CNSi2Ti4 in #164 | r2SCAN+D3(BJ) | density of states within about 0.4 eV of the Fermi level 0.383 states/eV per atom
AuGeZn in #216, substitutional silver impurity at the gold site (Ag_{Au}), 1 in every 8 substituted | r²SCAN | lattice constant a 6.077 Å | mean distance from the doped site to its 8 nearest neighbours 2.637 Å | change in volume per atom 0.038 %
Al3As3Ga3PSb2(010) in #8, 6.1 Å thick film | GW (G0W0 from PBEsol) | calculated smallest direct gap 1.500 eV
Ba4TeI4 in C2/m, (110) surface, 9.2 Å film | GGA-PBEsol | surface energy 0.44 J/m2
Zr3S2Se4 in C2/m, sheet, 3 layers | TM | electron affinity 5.21 eV
strontium (Sr) in #229, (111) face, 5.4 Å thick film | WC | calculated band gap 0.00 eV; vs lab value: bulk Sr (phase not stated): band gap 0 eV (metallic, no gap)
GeIrMgRu in #216 | SevenNet-l3i5 (machine-learned potential) | longitudinal speed of sound in a polycrystal 4.916 km/s | transverse speed of sound in a polycrystal 2.340 km/s | elastic Debye temperature 322.7 K
Co3Ni(0001) in #194, 7.9 Å thick film | MEAM (force field) | surface energy 1.79 J/m2
tialite (aluminum titanate), substitutional tantalum impurity at the titanium site (Ta_{Ti}), 1 in every 6 substituted | r²SCAN | calculated widest gap near the Fermi level 3.438 eV | calculated gap between filled and empty levels 0.000 eV
Au3SbBi2 in Cmcm, (100) surface, 13.6 Å film | r²SCAN | mean distance to the nearest neighbour 2.840 Å | distance between the film's outermost nuclei 11.43 Å | shortest distance between two atoms 2.794 Å
orthorhombic SnTi3(010), 10.4 Å thick film | r2SCAN+D3(BJ) | density of states within about 0.2 eV of the Fermi level 1.261 states/eV per atom
SeTe5Zn6 in #6, neutral zinc vacancy (V_{Zn}) (site 2 of 6), 24-atom simulation cell, with respect to the elemental phases | r2SCAN+SOC (remark: doubtful: it includes the strain energy of another functional's geometry) | formation energy 2.49 eV
Tl2MnGeCl6 in R-3 | LDA (remark: not the ground state; doubtful: it includes the strain energy of another functional's geometry) | formation energy -1.12 eV/atom
Po2Bi2Se in R-3m | HISS | calculated widest gap near the Fermi level 0.431 eV | calculated gap between filled and empty levels 0.431 eV
Ir5Rh4(001) in #71, 22.8 Å thick film | HISS | work function 5.79 eV
S3Te2Zn5 in #160, substitutional bismuth impurity at the sulfur site (Bi_{S}) (site 3 of 3), 1 in every 12 substituted | r²SCAN | lattice constant a 4.040 Å | lattice constant c 49.84 Å | mean distance from the doped site to its 4 nearest neighbours 2.610 Å | change in volume per atom 2.017 %